Computed values

| crystal | system | method | remark | energy of the proposed path's top above the separately adsorbed products [eV] |
|---|---|---|---|---|
| surface reaction Al(CH3)3(ads) → Al(CH3)2(ads) + CH3(ads) on Al/Ir-terminated IrAl(110) with preadsorbed Ir at a coverage of 15.6 nm⁻² | in-plane cell area 1.02 nm² | RPBE//rev-vdW-DF2 | an adsorbed state may be short-lived; no saddle, as the path falls straight to the products; a reactant or product has no intact minimum | 0.41 |
| step SiH3CH3* → SiH2CH3* + H* on EtCp-precovered NiSi(111) (Ni/Si termination, 1.9 EtCp nm⁻²) | in-plane cell area 1.54 nm² | RPBE//rev-vdW-DF2 | no saddle was found on the path; the top lies below the separated reactants or products | 1.35 |